| Compound | Space group | Case | Functional | Remark | Highest zone-center phonon frequency [cm⁻¹] |
|---|---|---|---|---|---|
| tetragonal Sn$_{4}$NiMn | P4/mmm, tetragonal | - | PET-OMat-S (machine-learned potential) | not the ground state; without LO-TO splitting | 175 |
| tetragonal Ir$_{2}$RuNb | P4/mmm, tetragonal | - | MACE-MPA-0 (machine-learned potential) | without LO-TO splitting | 178 |
| cubic CuIr | Pm$\bar{3}$m, cubic | - | PET-OMat-S (machine-learned potential) | without LO-TO splitting | 231 |
| cubic Cs$_{3}$SO$_{4}$F | P$\bar{4}$3m, cubic | - | PBEsol | without LO-TO splitting | 1035 |
| Y4LuSb5 | I4/m | - | MACE-MPA-0 (machine-learned potential) | without LO-TO splitting | 159 |
| tetragonal Ga$_{4}$Pb$_{4}$GeS$_{12}$ | P$\bar{4}$2$_{1}$c, tetragonal | (001) in-plane biaxial strain of +2.4% | PBEsol | without LO-TO splitting | 387 |
| monoclinic In$_{2}$CuAuSe$_{2}$Te$_{2}$ | C2, monoclinic | - | PET-OMAD-S+D3(BJ) (machine-learned potential) | without LO-TO splitting | 209 |
| Al3N2As | I-4m2 | +1.5% biaxial strain in the (001) plane, other dimensions held | r2SCAN | without LO-TO splitting | 621 |
| hexagonal BiTh | P6$_{3}$/mmc, hexagonal | - | SOGGA11 | without LO-TO splitting | 125 |
| hexagonal SnIn$_{2}$C | P6$_{3}$/mmc, hexagonal | - | HSE06 | without LO-TO splitting | 398 |
| NiIn4 | Im-3m | - | PBEsol | without LO-TO splitting | 221 |
| monoclinic PbHf$_{2}$KS$_{6}$ | C2/c, monoclinic | - | MACE-MPA-0 (machine-learned potential) | without LO-TO splitting | 349 |